Computed values

thallium silver barium chloride TlAgBaCl6 (P312, trigonal) by r2SCAN+rVV10 shifted to the HSE06 gap -> static refractive index n(0) 1.83, high-frequency relative permittivity 3.36, refractive index n (λ = 589 nm) 1.89, optical birefringence (λ → ∞) 0.019, birefringence value (Δn) at λ = 589 nm 0.025, optical absorption edge at 1 μm⁻¹ (direct transitions only) 2.74 eV